{"formula": "LaPb2TaO6", "sg": "C2/m", "case": "under biaxial strain of +3% in the (001) plane", "xc": "PBEsol", "lattice constant a [Å]": 10.34, "lattice constant b [Å]": 6.069, "lattice constant c [Å]": 6.047, "density [g/cm³]": 8.919, "mean distance to the nearest neighbour [Å]": 2.154, "shortest distance from O to its first shell of neighbours [Å]": 1.992}
{"formula": "gamma-Nb4N3", "sg": "I4/mmm", "case": "+3% biaxial strain in the (001) plane", "xc": "MACE-MPA-0 (machine-learned potential)", "volume [Å³/atom]": 12.6}
{"formula": "YNbC2", "sg": "R-3m", "xc": "MACE-MPA-0 (machine-learned potential)", "volume [Å³/atom]": 13.4}
{"formula": "ordered In0.5Al0.5As0.5Sb0.5", "sg": "Pmm2", "xc": "SCAN", "volume [Å³/atom]": 28.5}